{"formula": "amorphous InGaZnO₄ cooled from the melt at 270 K/ps", "case": "O atom (bonded to 1 In and 2 Ga; 2.37 Å from the defect) at interstitial H (charge -1; as a hydroxyl; nearest metals Zn at 2.1 Å, Ga at 2.3 Å, Ga at 2.5 Å, In at 2.9 Å and In at 3.2 Å)", "xc": "r2SCAN meta-GGA", "remark": "such values missed their lab check; a learned potential made the glass; metals trap two of the electrons, and in HSE06 such forms are almost never as stable as charge +1; includes a lasting rearrangement of the glass", "quadrupole coupling C_Q of ¹⁷O [MHz]": 4.27, "field-gradient asymmetry η": 0.80}